hexagonal Ba3Ga2Al3 [P6_3/mmc, hexagonal]; r2SCAN+rVV10; E_form -0.44 eV/atom
monoclinic PbLaO2Cl [C2/m, monoclinic]; r²SCAN; E_form -2.56 eV/atom
Mg2AlB6 [P6/mmm]; r²SCAN; E_form -0.18 eV/atom
hexagonal LiZnGa [P-6m2, hexagonal]; GGA-PBEsol; E_form -0.23 eV/atom
monoclinic ordered TeBr0.5Cl0.5 [C2/m, monoclinic]; HSE06+D3; E_form -0.31 eV/atom
trigonal YCuCl [P-3m1, trigonal]; optB86b-vdW; E_form -1.24 eV/atom
rhombohedral MgCl2 (magnesium chloride) [R-3m, rhombohedral]; GGA-PBE; E_form -1.91 eV/atom [lab value: MgCl2 (chloromagnesite, R-3m): formation enthalpy = -153.28 kcal/mol]
cubic Cs3TlCl4 [Pm-3m, cubic]; r²SCAN; E_form -1.96 eV/atom
rhombohedral RbZn2(BO3)Br2 [R32, rhombohedral]; r²SCAN; E_form -1.92 eV/atom
TlAuS2 [I-42d]; r2SCAN+rVV10; E_form -0.04 eV/atom
monoclinic NaVO3 (sodium metavanadate) [P2_1/m, monoclinic]; r²SCAN; E_form -2.48 eV/atom [lab value: NaVO3 (monoclinic, C2/c): formation enthalpy = -1147 kJ/mol, or -2.378 eV/atom (298 K)]
α-yttrium fluorosulfide [P4/nmm, tetragonal]; r²SCAN; E_form -3.35 eV/atom